Computed values

compound; symmetry; case; theory; result; observed
Gd3Au5O12; C2/c; -; HSE06, on the structure from r2SCAN, of the electrons alone, at long wavelengths; "HSE06 birefringence 0.199; HSE06 refractive index 2.347"; -
Nd2WO6; C2/c; -; r2SCAN+U; "density ρ 7.49 g cm⁻³; energy relative to the most stable decomposition products -40 meV/atom"; density = 7.55 g/cm³ (monoclinic, scheelite-related, single crystal, X-ray density, X-ray diffraction)
pyrite-type PtP2; -; temperature: 600, doping: 21; r2SCAN meta-GGA; "Nv*K* at 600 K for an electron density of 10²¹ cm⁻³ 5.0; peak σS² along the most favorable axis relative to σS² along the least favorable axis at equal n-type doping (600 K) 1.0; Fermi surface complexity factor at a hole concentration of 10²¹ cm⁻³ and 600 K 8.6; p-type power factor anisotropy at 600 K (best-axis peak over worst-axis value at the same doping) 1.0"; -
Fe7Co; Im-3m; -; r2SCAN meta-GGA; "energy width of the hyperbolic regime 0.00 eV; C* 1; lightness L* 77; a* 1; b* value 0.0; smallest principal plasma frequency ħω_p 6.21 eV"; -